Relaxed structures from a DFT study of Si2H6 adsorbed on Ru(10-15) precovered with 8.9 O per nm²

They can include metastable forms and reference structures, such as a clean host or a free molecule. Learned potentials proposed many of the starting structures, and made any amorphous part.

A slab (H6O12Ru80Si2), relaxed in rev-vdW-DF2 with the first 40 atoms held:
100
Lattice="12.5651 0 0 -1.1695 10.7792 0 0 0 27.5" pbc="T T F"
Ru 6.883 0.747 6
Ru 6.591 3.442 6
Ru 6.299 6.136 6
Ru 6.006 8.831 6
Ru 0.308 0.034 6.134
Ru 0.016 2.728 6.134
Ru -0.276 5.423 6.134
Ru -0.569 8.118 6.134
Ru 4.544 1.856 6.803
Ru 4.252 4.551 6.803
Ru 3.96 7.246 6.803
Ru 3.667 9.941 6.803
Ru 10.535 1.143 6.937
Ru 10.242 3.838 6.937
Ru 9.95 6.533 6.937
Ru 9.657 9.227 6.937
Ru 2.498 0.271 7.607
Ru 2.205 2.966 7.607
Ru 1.913 5.661 7.607
Ru 1.621 8.355 7.607
Ru 8.196 2.252 7.741
Ru 7.903 4.947 7.741
Ru 7.611 7.642 7.741
Ru 7.318 10.337 7.741
Ru 0.159 1.381 8.41
Ru -0.134 4.075 8.41
Ru -0.426 6.77 8.41
Ru -0.718 9.465 8.41
Ru 6.149 0.667 8.544
Ru 5.857 3.362 8.544
Ru 5.564 6.057 8.544
Ru 5.272 8.752 8.544
Ru 10.385 2.49 9.214
Ru 10.092 5.185 9.214
Ru 9.8 7.88 9.214
Ru 9.508 10.574 9.214
Ru 3.81 1.777 9.348
Ru 3.518 4.471 9.348
Ru 3.225 7.166 9.348
Ru 2.933 9.861 9.348
Ru 8.323 0.91 9.992
Ru 8.044 3.607 9.999
Ru 7.758 6.28 9.995
Ru 1.759 0.195 10.095
Ru 1.498 2.871 10.147
Ru 1.194 5.597 10.138
Ru 0.897 8.264 10.116
Ru 7.509 8.994 10.051
Ru 5.973 2.004 10.824
Ru 5.684 4.718 10.826
Ru 5.4 7.407 10.797
Ru 5.109 10.107 10.82
Ru 11.975 1.317 10.914
Ru 11.681 4.002 10.933
Ru 11.407 6.684 10.909
Ru 11.089 9.38 10.985
Ru 3.982 0.433 11.636
Ru 3.65 3.137 11.607
Ru 3.337 5.82 11.608
Ru 3.079 8.472 11.599
Ru 9.697 2.431 11.838
Ru 9.422 5.089 11.834
Ru 9.092 7.834 11.758
Ru 8.776 10.45 11.771
Ru 0.74 9.596 12.325
Ru 1.619 1.534 12.422
Ru 1.388 4.225 12.358
Ru 1.111 6.996 12.372
Ru 7.498 0.788 12.516
Ru 7.219 3.532 12.503
Ru 6.95 6.209 12.538
Ru 6.705 8.955 12.514
O 9.321 0.939 13.198
Ru 11.953 2.685 13.168
Ru 11.713 5.346 13.171
O 8.815 6.453 13.177
Ru 11.349 8.06 13.184
Ru 10.989 10.698 13.216
O 2.873 0.239 13.293
O 9.018 3.706 13.278
Ru 5.364 1.978 13.376
Ru 4.968 4.636 13.368
Ru 4.56 7.304 13.407
Ru 4.422 9.993 13.357
O 6.488 7.605 13.918
O 0.572 1.405 14.131
O 0.423 4.129 14.102
O 0.127 6.871 14.078
H 9.928 10.772 14.515
H 10.409 7.764 14.589
O 5.397 0.596 14.686
O 5.08 3.276 14.732
O 4.349 5.857 14.674
O 4.022 8.678 14.66
Si 10.651 9.327 15.223
H 9.341 9.177 15.939
H 1.168 9.536 15.859
Si -0.075 9.541 16.679
H 0.939 0.051 17.414
H -0.097 8.398 17.637

A slab (H6O12Ru80Si2), relaxed in rev-vdW-DF2 with the first 40 atoms held:
100
Lattice="12.5651 0 0 -1.1695 10.7792 0 0 0 27.5" pbc="T T F"
Ru 6.883 0.747 6
Ru 6.591 3.442 6
Ru 6.299 6.136 6
Ru 6.006 8.831 6
Ru 0.308 0.034 6.134
Ru 0.016 2.728 6.134
Ru -0.276 5.423 6.134
Ru -0.569 8.118 6.134
Ru 4.544 1.856 6.803
Ru 4.252 4.551 6.803
Ru 3.96 7.246 6.803
Ru 3.667 9.941 6.803
Ru 10.535 1.143 6.937
Ru 10.242 3.838 6.937
Ru 9.95 6.533 6.937
Ru 9.657 9.227 6.937
Ru 2.498 0.271 7.607
Ru 2.205 2.966 7.607
Ru 1.913 5.661 7.607
Ru 1.621 8.355 7.607
Ru 8.196 2.252 7.741
Ru 7.903 4.947 7.741
Ru 7.611 7.642 7.741
Ru 7.318 10.337 7.741
Ru 0.159 1.381 8.41
Ru -0.134 4.075 8.41
Ru -0.426 6.77 8.41
Ru -0.718 9.465 8.41
Ru 6.149 0.667 8.544
Ru 5.857 3.362 8.544
Ru 5.564 6.057 8.544
Ru 5.272 8.752 8.544
Ru 10.385 2.49 9.214
Ru 10.092 5.185 9.214
Ru 9.8 7.88 9.214
Ru 9.508 10.574 9.214
Ru 3.81 1.777 9.348
Ru 3.518 4.471 9.348
Ru 3.225 7.166 9.348
Ru 2.933 9.861 9.348
Ru 8.338 0.903 10.007
Ru 8.048 3.6 10.004
Ru 7.755 6.294 10.005
Ru 7.465 8.988 10.01
Ru 1.777 0.193 10.115
Ru 1.485 2.885 10.119
Ru 1.192 5.585 10.119
Ru 0.9 8.277 10.115
Ru 5.983 2.012 10.804
Ru 5.682 4.705 10.808
Ru 5.393 7.402 10.803
Ru 5.106 10.099 10.8
Ru 11.972 1.287 10.94
Ru 11.677 3.993 10.943
Ru 11.386 6.7 10.941
Ru 11.105 9.385 10.972
Ru 3.93 0.437 11.59
Ru 3.638 3.122 11.589
Ru 3.344 5.815 11.588
Ru 3.054 8.502 11.59
Ru 9.692 2.418 11.846
Ru 9.401 5.106 11.847
Ru 9.113 7.793 11.84
Ru 8.818 10.509 11.839
Ru 1.699 1.543 12.337
Ru 1.398 4.241 12.34
Ru 1.113 6.941 12.337
Ru 0.882 9.638 12.315
Ru 7.47 0.812 12.519
Ru 7.192 3.508 12.516
Ru 6.887 6.199 12.514
Ru 6.579 8.894 12.514
O 9.274 1.013 13.24
Ru 11.979 2.666 13.173
O 9.009 3.704 13.25
Ru 11.687 5.356 13.174
O 8.691 6.389 13.241
O 8.386 9.089 13.213
Ru 11.391 8.055 13.273
Ru 11.098 10.745 13.277
Ru 5.279 1.939 13.355
Ru 4.987 4.629 13.355
Ru 4.692 7.323 13.356
Ru 4.396 10.021 13.353
O 0.02 9.545 14.046
O 0.736 1.479 14.074
O 0.401 4.134 14.071
O 0.159 6.799 14.074
H 11.148 0.112 14.565
H 10.334 7.701 14.583
O 5.247 0.57 14.696
O 4.952 3.265 14.698
O 4.657 5.957 14.697
O 4.368 8.654 14.697
Si 10.216 9.3 15.194
H 8.803 9.152 15.649
H 1.115 0.001 16.822
H 0.188 8.33 16.841
Si -0.76 9.474 16.931
H 11.049 9.409 18.217

A slab (H6O12Ru80Si2), relaxed in rev-vdW-DF2 with the first 40 atoms held:
100
Lattice="12.5651 0 0 -1.1695 10.7792 0 0 0 27.5" pbc="T T F"
Ru 6.883 0.747 6
Ru 6.591 3.442 6
Ru 6.299 6.136 6
Ru 6.006 8.831 6
Ru 0.308 0.034 6.134
Ru 0.016 2.728 6.134
Ru -0.276 5.423 6.134
Ru -0.569 8.118 6.134
Ru 4.544 1.856 6.803
Ru 4.252 4.551 6.803
Ru 3.96 7.246 6.803
Ru 3.667 9.941 6.803
Ru 10.535 1.143 6.937
Ru 10.242 3.838 6.937
Ru 9.95 6.533 6.937
Ru 9.657 9.227 6.937
Ru 2.498 0.271 7.607
Ru 2.205 2.966 7.607
Ru 1.913 5.661 7.607
Ru 1.621 8.355 7.607
Ru 8.196 2.252 7.741
Ru 7.903 4.947 7.741
Ru 7.611 7.642 7.741
Ru 7.318 10.337 7.741
Ru 0.159 1.381 8.41
Ru -0.134 4.075 8.41
Ru -0.426 6.77 8.41
Ru -0.718 9.465 8.41
Ru 6.149 0.667 8.544
Ru 5.857 3.362 8.544
Ru 5.564 6.057 8.544
Ru 5.272 8.752 8.544
Ru 10.385 2.49 9.214
Ru 10.092 5.185 9.214
Ru 9.8 7.88 9.214
Ru 9.508 10.574 9.214
Ru 3.81 1.777 9.348
Ru 3.518 4.471 9.348
Ru 3.225 7.166 9.348
Ru 2.933 9.861 9.348
Ru 8.323 0.91 9.992
Ru 8.044 3.607 9.999
Ru 7.758 6.28 9.995
Ru 1.759 0.195 10.095
Ru 1.498 2.871 10.147
Ru 1.194 5.597 10.138
Ru 0.897 8.264 10.116
Ru 7.509 8.994 10.051
Ru 5.973 2.004 10.824
Ru 5.684 4.718 10.827
Ru 5.4 7.407 10.797
Ru 5.109 10.107 10.82
Ru 11.975 1.317 10.914
Ru 11.681 4.002 10.933
Ru 11.407 6.684 10.909
Ru 11.089 9.38 10.985
Ru 3.983 0.433 11.636
Ru 3.65 3.137 11.607
Ru 3.337 5.82 11.608
Ru 3.079 8.472 11.599
Ru 9.697 2.431 11.838
Ru 9.422 5.089 11.834
Ru 9.092 7.834 11.758
Ru 8.776 10.45 11.771
Ru 0.741 9.596 12.324
Ru 1.619 1.534 12.422
Ru 1.388 4.225 12.358
Ru 1.111 6.996 12.372
Ru 7.498 0.788 12.516
Ru 7.219 3.532 12.503
Ru 6.95 6.209 12.538
Ru 6.704 8.955 12.514
O 9.322 0.939 13.198
Ru 11.953 2.685 13.168
Ru 11.713 5.346 13.171
O 8.815 6.453 13.178
Ru 11.35 8.061 13.184
Ru 10.989 10.698 13.216
O 2.873 0.239 13.293
O 9.018 3.706 13.278
Ru 5.364 1.978 13.376
Ru 4.969 4.636 13.368
Ru 4.56 7.304 13.407
Ru 4.422 9.993 13.357
O 6.489 7.605 13.918
O 0.572 1.405 14.13
O 0.424 4.128 14.102
O 0.127 6.87 14.078
H 9.929 10.763 14.517
H 10.41 7.77 14.59
O 5.397 0.596 14.686
O 5.08 3.276 14.732
O 4.349 5.857 14.674
O 4.023 8.678 14.66
Si 10.669 9.329 15.229
H 1.192 9.536 15.833
H 9.368 9.18 15.962
Si -0.042 9.545 16.665
H 0.98 0.056 17.399
H -0.055 8.404 17.626

A slab (H6O12Ru80Si2), relaxed in rev-vdW-DF2 with the first 40 atoms held:
100
Lattice="12.5651 0 0 -1.1695 10.7792 0 0 0 27.5" pbc="T T F"
Ru 6.883 0.747 6
Ru 6.591 3.442 6
Ru 6.299 6.136 6
Ru 6.006 8.831 6
Ru 0.308 0.034 6.134
Ru 0.016 2.728 6.134
Ru -0.276 5.423 6.134
Ru -0.569 8.118 6.134
Ru 4.544 1.856 6.803
Ru 4.252 4.551 6.803
Ru 3.96 7.246 6.803
Ru 3.667 9.941 6.803
Ru 10.535 1.143 6.937
Ru 10.242 3.838 6.937
Ru 9.95 6.533 6.937
Ru 9.657 9.227 6.937
Ru 2.498 0.271 7.607
Ru 2.205 2.966 7.607
Ru 1.913 5.661 7.607
Ru 1.621 8.355 7.607
Ru 8.196 2.252 7.741
Ru 7.903 4.947 7.741
Ru 7.611 7.642 7.741
Ru 7.318 10.337 7.741
Ru 0.159 1.381 8.41
Ru -0.134 4.075 8.41
Ru -0.426 6.77 8.41
Ru -0.718 9.465 8.41
Ru 6.149 0.667 8.544
Ru 5.857 3.362 8.544
Ru 5.564 6.057 8.544
Ru 5.272 8.752 8.544
Ru 10.385 2.49 9.214
Ru 10.092 5.185 9.214
Ru 9.8 7.88 9.214
Ru 9.508 10.574 9.214
Ru 3.81 1.777 9.348
Ru 3.518 4.471 9.348
Ru 3.225 7.166 9.348
Ru 2.933 9.861 9.348
Ru 8.339 0.905 10.004
Ru 8.044 3.601 10.001
Ru 7.764 6.294 10.017
Ru 7.458 8.986 10.003
Ru 1.778 0.191 10.113
Ru 1.486 2.89 10.114
Ru 1.189 5.588 10.119
Ru 0.898 8.272 10.119
Ru 5.976 2.009 10.804
Ru 5.682 4.712 10.804
Ru 5.399 7.402 10.799
Ru 5.102 10.096 10.804
Ru 11.969 1.298 10.941
Ru 11.674 3.996 10.935
Ru 11.09 9.38 10.934
Ru 11.404 6.69 10.981
Ru 3.929 0.426 11.589
Ru 3.637 3.123 11.587
Ru 3.346 5.81 11.592
Ru 3.054 8.518 11.589
Ru 9.702 2.409 11.841
Ru 9.114 7.8 11.85
Ru 8.823 10.506 11.84
Ru 9.404 5.114 11.85
Ru 1.687 1.546 12.333
Ru 1.424 4.246 12.329
Ru 1.148 6.941 12.344
Ru 0.839 9.632 12.329
Ru 7.483 0.812 12.516
Ru 7.166 3.502 12.511
Ru 6.887 6.2 12.515
Ru 6.579 8.896 12.516
O 9.299 1.009 13.245
Ru 11.999 2.661 13.177
O 8.961 3.683 13.226
O 8.374 9.102 13.224
Ru 11.121 10.754 13.178
Ru 11.697 5.347 13.279
O 8.686 6.395 13.259
Ru 11.403 8.066 13.281
Ru 5.278 1.934 13.354
Ru 4.987 4.632 13.357
Ru 4.692 7.323 13.354
Ru 4.401 10.024 13.355
O 0.704 1.44 14.079
O 0.51 4.108 14.069
O 0.241 6.842 14.078
O -0.081 9.572 14.069
H 10.189 8.768 14.238
H 10.657 4.417 14.253
O 5.25 0.571 14.7
O 4.95 3.263 14.696
O 4.673 5.961 14.702
O 4.377 8.655 14.695
Si 10.596 5.43 15.629
Si 10.349 7.752 15.619
H 9.273 4.801 15.922
H 8.921 8.087 15.904
H 11.647 4.898 16.541
H 11.256 8.496 16.536

A slab (H6O12Ru80Si2), relaxed in rev-vdW-DF2 with the first 40 atoms held:
100
Lattice="12.5651 0 0 -1.1695 10.7792 0 0 0 27.5" pbc="T T F"
Ru 6.883 0.747 6
Ru 6.591 3.442 6
Ru 6.299 6.136 6
Ru 6.006 8.831 6
Ru 0.308 0.034 6.134
Ru 0.016 2.728 6.134
Ru -0.276 5.423 6.134
Ru -0.569 8.118 6.134
Ru 4.544 1.856 6.804
Ru 4.252 4.551 6.804
Ru 3.96 7.246 6.804
Ru 3.667 9.941 6.804
Ru 10.535 1.143 6.937
Ru 10.242 3.838 6.937
Ru 9.95 6.533 6.937
Ru 9.657 9.227 6.937
Ru 2.498 0.271 7.607
Ru 2.205 2.966 7.607
Ru 1.913 5.661 7.607
Ru 1.621 8.355 7.607
Ru 8.196 2.252 7.741
Ru 7.903 4.947 7.741
Ru 7.611 7.642 7.741
Ru 7.318 10.337 7.741
Ru 0.159 1.38 8.41
Ru -0.134 4.075 8.41
Ru -0.426 6.77 8.41
Ru -0.718 9.465 8.41
Ru 6.149 0.667 8.544
Ru 5.857 3.362 8.544
Ru 5.564 6.057 8.544
Ru 5.272 8.752 8.544
Ru 10.385 2.49 9.214
Ru 10.092 5.185 9.214
Ru 9.8 7.88 9.214
Ru 9.508 10.574 9.214
Ru 3.81 1.777 9.348
Ru 3.518 4.471 9.348
Ru 3.225 7.166 9.348
Ru 2.933 9.861 9.348
Ru 8.338 0.904 10.008
Ru 8.045 3.599 10.009
Ru 7.752 6.294 10.01
Ru 7.46 8.989 10.009
Ru 1.78 0.194 10.122
Ru 1.487 2.888 10.122
Ru 1.194 5.583 10.122
Ru 0.902 8.278 10.122
Ru 5.982 2.014 10.807
Ru 5.693 4.71 10.808
Ru 5.401 7.402 10.808
Ru 5.105 10.097 10.807
Ru 11.971 1.299 10.94
Ru 11.679 3.993 10.94
Ru 11.386 6.688 10.94
Ru 11.095 9.383 10.94
Ru 3.928 0.427 11.598
Ru 3.634 3.12 11.597
Ru 3.34 5.816 11.595
Ru 3.049 8.512 11.597
Ru 9.687 2.413 11.841
Ru 9.397 5.104 11.834
Ru 9.103 7.808 11.834
Ru 8.81 10.499 11.84
Ru 1.7 1.548 12.336
Ru 1.407 4.243 12.336
Ru 1.115 6.937 12.336
Ru 0.822 9.632 12.336
Ru 7.485 0.813 12.518
Ru 7.19 3.507 12.523
Ru 6.894 6.202 12.536
Ru 6.606 8.896 12.523
O 9.305 1.009 13.245
Ru 11.966 2.662 13.164
O 9.013 3.703 13.241
Ru 11.672 5.356 13.164
O 8.736 6.401 13.223
Ru 11.38 8.052 13.164
O 8.428 9.095 13.241
Ru 11.088 10.746 13.164
Ru 4.978 4.627 13.349
Ru 4.685 7.329 13.349
Ru 5.281 1.935 13.355
Ru 4.404 10.022 13.355
O 0.688 1.438 14.055
O 0.395 4.133 14.056
O 0.102 6.828 14.055
O -0.189 9.523 14.055
O 5.256 0.571 14.697
O 4.953 3.265 14.694
O 4.637 5.957 14.691
O 4.368 8.654 14.694
H 7.448 5.058 15.456
H 7.189 7.459 15.465
Si 7.29 6.253 16.35
H 8.559 6.386 17.133
H 4.703 4.738 17.428
H 4.438 7.169 17.434
Si 5.373 6.04 17.7
H 5.783 6.081 19.137

A slab (H6O12Ru80Si2), relaxed in rev-vdW-DF2 with the first 40 atoms held:
100
Lattice="12.5651 0 0 -1.1695 10.7792 0 0 0 27.5" pbc="T T F"
Ru 6.883 0.747 6
Ru 6.591 3.442 6
Ru 6.299 6.136 6
Ru 6.006 8.831 6
Ru 0.308 0.034 6.134
Ru 0.016 2.728 6.134
Ru -0.276 5.423 6.134
Ru -0.569 8.118 6.134
Ru 4.544 1.856 6.803
Ru 4.252 4.551 6.803
Ru 3.96 7.246 6.803
Ru 3.667 9.941 6.803
Ru 10.535 1.143 6.937
Ru 10.242 3.838 6.937
Ru 9.95 6.533 6.937
Ru 9.657 9.227 6.937
Ru 2.498 0.271 7.607
Ru 2.205 2.966 7.607
Ru 1.913 5.661 7.607
Ru 1.621 8.355 7.607
Ru 8.196 2.252 7.741
Ru 7.903 4.947 7.741
Ru 7.611 7.642 7.741
Ru 7.318 10.337 7.741
Ru 0.159 1.381 8.41
Ru -0.134 4.075 8.41
Ru -0.426 6.77 8.41
Ru -0.718 9.465 8.41
Ru 6.149 0.667 8.544
Ru 5.857 3.362 8.544
Ru 5.564 6.057 8.544
Ru 5.272 8.752 8.544
Ru 10.385 2.49 9.214
Ru 10.092 5.185 9.214
Ru 9.8 7.88 9.214
Ru 9.508 10.574 9.214
Ru 3.81 1.777 9.348
Ru 3.518 4.471 9.348
Ru 3.225 7.166 9.348
Ru 2.933 9.861 9.348
Ru 8.338 0.904 10.008
Ru 8.045 3.599 10.009
Ru 7.753 6.294 10.009
Ru 7.46 8.988 10.008
Ru 1.78 0.194 10.122
Ru 1.487 2.889 10.122
Ru 1.195 5.583 10.122
Ru 0.903 8.278 10.123
Ru 5.984 2.014 10.807
Ru 5.692 4.708 10.808
Ru 5.399 7.402 10.808
Ru 5.105 10.098 10.807
Ru 11.971 1.299 10.941
Ru 11.678 3.994 10.941
Ru 11.386 6.688 10.941
Ru 11.094 9.383 10.941
Ru 3.927 0.427 11.598
Ru 3.634 3.121 11.597
Ru 3.342 5.817 11.597
Ru 3.051 8.511 11.599
Ru 9.687 2.413 11.841
Ru 9.395 5.109 11.84
Ru 9.103 7.804 11.84
Ru 8.81 10.498 11.841
Ru 1.7 1.548 12.335
Ru 1.408 4.243 12.336
Ru 1.116 6.937 12.336
Ru 0.823 9.632 12.336
Ru 7.485 0.812 12.52
Ru 7.19 3.507 12.526
Ru 6.898 6.201 12.526
Ru 6.606 8.897 12.521
O 9.305 1.009 13.243
Ru 11.966 2.662 13.165
O 9.013 3.703 13.241
Ru 11.673 5.357 13.165
O 8.721 6.4 13.241
Ru 11.381 8.052 13.164
O 8.426 9.094 13.242
Ru 11.089 10.746 13.164
Ru 5.281 1.937 13.355
Ru 4.984 4.63 13.353
Ru 4.697 7.326 13.358
Ru 4.406 10.022 13.356
O 0.689 1.439 14.055
O 0.396 4.133 14.055
O 0.104 6.828 14.055
O -0.189 9.523 14.055
O 5.254 0.574 14.697
O 4.946 3.263 14.695
O 4.663 5.957 14.697
O 4.381 8.657 14.698
H 7.417 4.514 15.817
Si 7.284 4.938 17.25
H 6.795 6.35 17.27
H 4.468 3.54 17.834
H 8.651 4.9 17.853
H 6.364 2.111 18.349
Si 5.84 3.507 18.419
H 5.778 3.923 19.851
